Calculated properties

PBEsol against the same mixture relaxed again predicts that ScZrRuCu in P4/nmm (compare: mixture) has a ΔE vs. competing-phase mixture (PBEsol) of 51 meV/atom.
PBEsol against the same mixture relaxed again predicts that ScCuSb in F4̄3m, #216 (compare: mixture) has a ΔE vs. competing-phase mixture (PBEsol) of 122 meV/atom.
PBEsol against the same mixture relaxed again predicts that BaIrSi3 in I4mm (compare: mixture) has a ΔE vs. competing-phase mixture (PBEsol) of -24 meV/atom.
PBEsol against the same mixture relaxed again gives Ta₃In₂C₂ in P3̄m1, #164 (compare: mixture) a ΔE vs. competing-phase mixture (PBEsol) of 32 meV/atom.
PBEsol against the same mixture relaxed again gives Cs2Sc5Th3As4Te6 in R-3m (compare: mixture) a ΔE vs. competing-phase mixture (PBEsol) of 34 meV/atom.
PBEsol against the same mixture relaxed again predicts that Ba₄CuNiTi₂O₁₂ in Cm, #8 (compare: mixture) has a ΔE vs. competing-phase mixture (PBEsol) of 35 meV/atom.
PBEsol against the same mixture relaxed again predicts that Fe₇Co₁₁ in Cmmm, #65 (compare: mixture) has a ΔE vs. competing-phase mixture (PBEsol) of 33 meV/atom.
PBEsol against the same mixture relaxed again gives Y₃ThGe₃ in R3c, #161 (compare: mixture) a ΔE vs. competing-phase mixture (PBEsol) of 38 meV/atom.
PBEsol against the same mixture relaxed again predicts that MgNi2Ga in Fm-3m (compare: mixture) has a ΔE vs. competing-phase mixture (PBEsol) of 48 meV/atom.
PBEsol against the same mixture relaxed again predicts that KMnO₄ in Pnma, #62 (compare: mixture) has a ΔE vs. competing-phase mixture (PBEsol) of -194 meV/atom.
PBEsol against the same mixture relaxed again predicts that Sr16Hf15TeO48 in P1 (compare: mixture) has a ΔE vs. competing-phase mixture (PBEsol) of 14 meV/atom.
PBEsol against the same mixture relaxed again predicts that BaSc₄Ru₂Sn in Cmcm, #63 (compare: mixture) has a ΔE vs. competing-phase mixture (PBEsol) of 10 meV/atom.